Simulation summary

TiFe3In2 (P4/mmm); DFT-PBEsol; crystal density: 8.560 g/cm³; mean nearest-neighbor separation: 2.621 angstrom; mean In-site bond distance (CN = 8): 2.728 angstrom
tetragonal Pd3Y2Zn (P4/mmm), +1% biaxial strain in the (001) plane; DFT (r2SCAN); crystal density: 8.107 g/cm³
monoclinic PtZrHfS6 (Cm); r2SCAN+rVV10; crystal density: 5.672 g/cm³; mean nearest-neighbor separation: 2.465 angstrom; lattice constant a: 13.44 angstrom; b: 3.613 angstrom; c: 8.252 angstrom; angle β between the conventional lattice vectors a and c: 106.2 degrees
trigonal Ti3S2Te4 (P3m1); r2SCAN+D3(BJ); crystal density: 5.397 g/cm³; mean nearest-neighbor separation: 2.608 angstrom; lattice constant a: 3.637 angstrom; average distance from the Ti site to the atoms in its nearest-neighbour shell: 2.579 angstrom
tetragonal Al2Te3 (I41md); hybrid DFT (HSE06); crystal density: 4.045 g/cm³; mean nearest-neighbor separation: 2.601 angstrom; lattice constant a: 7.737 angstrom; c: 11.98 angstrom; average distance from the Te site to the atoms in its nearest-neighbour shell: 2.640 angstrom [expt.: Al2Te3 (disordered-vacancy wurtzite type, P63mc): density 4.54 g/cm³]
tetragonal AlTa3 (P4/mmm); DFT (r2SCAN); crystal density: 13.62 g/cm³; mean nearest-neighbor separation: 2.826 angstrom; lattice constant a: 3.390 angstrom; c: 6.047 angstrom; average distance from the Ta site to the atoms in its nearest-neighbour shell: 2.849 angstrom
μ-Co6Ta7; DFT-PBEsol; crystal density: 14.95 g/cm³; mean nearest-neighbor separation: 2.526 angstrom; lattice constant a: 4.903 angstrom; c: 25.93 angstrom; mean Co-site bond distance (CN = 12): 2.640 angstrom
cubic CoRb2F6 (Fm-3m), -2.4% uniaxial strain along [001]; DFT (r2SCAN); crystal density: 3.769 g/cm³; mean nearest-neighbor separation: 2.104 angstrom; d_min(Rb–first shell): 2.990 angstrom; maximum distance from Rb to its first-shell neighbors: 3.033 angstrom; average transverse strain: 0.827 %
rhombohedral Co3CaSiGe3O12 (R-3); hybrid DFT (HSE06); crystal density: 5.861 g/cm³; mean nearest-neighbor separation: 1.907 angstrom; lattice constant a: 10.16 angstrom; c: 6.227 angstrom; mean Co-site bond distance (CN = 4): 2.028 angstrom
rhombohedral Co3C (R-3c); DFT (r2SCAN); crystal density: 8.124 g/cm³; mean nearest-neighbor separation: 1.880 angstrom; lattice constant a: 4.585 angstrom; c: 12.72 angstrom; mean Co-site bond distance (CN = 2): 1.880 angstrom [expt.: Co3C (Pnma): density 8.07 g/cm³ (X-ray density)]
trigonal GaIn4BN6 (P3); DFT (r2SCAN); crystal density: 6.701 g/cm³; mean nearest-neighbor separation: 1.874 angstrom; lattice constant a: 5.749 angstrom; c: 5.402 angstrom; mean B-site bond distance (CN = 4): 1.653 angstrom
C10H12As2O4 (P-1); r2SCAN+D3(BJ); crystal density: 1.914 g/cm³; mean nearest-neighbor separation: 1.234 angstrom; lattice constant a: 5.668 angstrom; b: 6.580 angstrom; c: 8.533 angstrom; mean As-site bond distance (CN = 2): 1.511 angstrom
Ta3MgN (Cmcm); DFT (r2SCAN); crystal density: 12.41 g/cm³; mean nearest-neighbor separation: 2.275 angstrom; lattice constant a: 2.964 angstrom; b: 11.29 angstrom; c: 9.295 angstrom; mean Mg-site bond distance (CN = 8): 2.928 angstrom
rhombohedral RuRbO3 (R-3m); DFT (r2SCAN); crystal density: 5.099 g/cm³; mean nearest-neighbor separation: 2.143 angstrom; lattice constant a: 5.401 angstrom; c: 18.14 angstrom; mean Rb-site bond distance (CN = 6): 2.917 angstrom
P (Cmme); rev-vdW-DF2; crystal density: 2.806 g/cm³; mean nearest-neighbor separation: 2.186 angstrom; lattice constant a: 3.253 angstrom; b: 5.618 angstrom; c: 4.011 angstrom; average distance from the P site to the atoms in its nearest-neighbour shell: 2.186 angstrom [expt.: P (phase not stated): density 1.82 g/cm³ (300 K)]
tetragonal PbSnCu5 (P4/mmm); DFT (r2SCAN); crystal density: 9.489 g/cm³; mean nearest-neighbor separation: 2.682 angstrom; lattice constant a: 3.769 angstrom; c: 7.931 angstrom; mean Pb-site bond distance (CN = 8): 2.786 angstrom